## intermetallic AgAuCuIn [P3m1, #156]
PET-MAD-S 1.6 (machine-learned potential) results
shear modulus (VRH average): 19.91 GPa
polycrystalline Young's modulus (Hill): 55.82 GPa
single-crystal elastic constant C11: 103.8 GPa
single-crystal elastic constant C12: 83.04 GPa
single-crystal elastic constant C13: 86.83 GPa
single-crystal elastic constant C33: 150.2 GPa

## TiTaSi<sub>4</sub> (titanium tantalum silicide) [F222, #22], -1% biaxial strain in the (010) plane
DFT-r2SCAN results
mean atomic volume: 14.0 Å^3/atom

## InTe (indium(II) telluride), sheet
DFT-PBEsol results
average nearest-neighbor distance: 2.801 angstrom
height difference Δz between the highest and lowest atoms: 5.556 angstrom
unit cell dimension a: 4.278 angstrom
average of the 3 shortest interatomic distances from the Te site: 2.837 angstrom

## ordered Li<sub>9</sub>Si<sub>1.5</sub>Ge<sub>2.5</sub> [P3m1, #156]
PET-OMat-S (machine-learned potential) results
heat of formation: -0.31 eV/atom

## ordered Mg<sub>0.5</sub>Zn<sub>0.5</sub>O [R-3m, #166]
DFT (LDA) results
E − E(Cmmm, form 1): -51.79 meV/atom

## intermetallic Mn<sub>2</sub>CoNi [Pmmm, #47], +2.25% biaxial strain in the (100) plane
DFT-PBEsol results
near-Fermi-level density of states (DOS, window half-width ≈ 0.4 eV): 1.296 states/eV per atom
degree of spin polarisation around E<sub>F</sub>: -21.39 %
largest local spin magnetic moment μ<sub>spin</sub>: 2.733 μB

## moncheite (platinum ditelluride)
DFT (LDA) results
single-crystal elastic constant C33: 74.02 GPa
single-crystal elastic constant C44: 41.59 GPa

## CdSnN<sub>2</sub> (cadmium tin nitride) [R3m, #160]
DFT (LDA) results
near-Fermi-level density of states (DOS, window half-width ≈ 0.2 eV): 0.159 states/eV per atom
Fermi velocity averaged over the Fermi surface: 1.906 10⁵ m/s

## Al<sub>3</sub>PAs<sub>2</sub> [P3m1, #156], +0.5% biaxial strain in the (0001) plane
GW (G₀W₀@PBE) results
calculated E<sub>gap</sub>: 2.05 eV

## ordered W<sub>0.5</sub>Mo<sub>0.5</sub>S<sub>2</sub>, sheet
PET-OMat-S (machine-learned potential) results
remark: without LO-TO splitting
highest optical phonon frequency at Γ: 447 cm⁻¹

## NbW [I41/amd]
DFT-PBEsol results
near-Fermi-level density of states (DOS, window half-width ≈ 0.4 eV): 0.693 states/eV per atom

## CSiO<sub>4</sub> [I-4, #82]
GW (G₀W₀@PBE) results
calculated smallest direct gap: 10.16 eV

## LaAsO<sub>4</sub> (lanthanum orthoarsenate) [I4<sub>1</sub>/amd, #141], at 4 GPa
DFT (LDA) results
calculated smallest direct gap: 4.170 eV

## BaPbZr2O6 [Cm], -1.5% biaxial strain in the (100) plane
SevenNet-l3i5 (machine-learned potential) results
energy difference ΔE with respect to the unstrained lattice: 5.494 meV/atom
avg. in-plane stress (+ = tension): -3.959 GPa

## ordered Hf<sub>0.75</sub>Zr<sub>0.25</sub>O<sub>2</sub> [I-42m, #121], +2.4% biaxial strain in the (100) plane
DFT-PBE results
unit cell dimension c: 10.73 angstrom
theoretical density: 8.886 g/cc
average nearest-neighbor distance: 2.062 angstrom
smallest first-neighbour distance of oxygen: 2.048 angstrom
longest O bond length in the first coordination shell: 2.086 angstrom
perpendicular strain ε<sub>⊥</sub> along the (100) normal: -0.843 %

## WO<sub>3</sub> (tungstia) [Pm-3m, #221]
revPBE results
calculated E<sub>gap</sub>: 0.68 eV
experiment: WO3 (monoclinic, P21/c): band gap 2.8 eV